DFT results

r²SCAN gives Cu on the Al sublattice at the Σ5 (310)[001] symmetric tilt GB of θ-phase CuAl₂ (antisite on the Al sublattice, 2.3 Å from the boundary plane, areal density 1/0.91 nm⁻²) (remark: not checked against measurements) a solute binding energy relative to a substitutional site in bulk CuAl₂, negative if bound of -0.19 eV.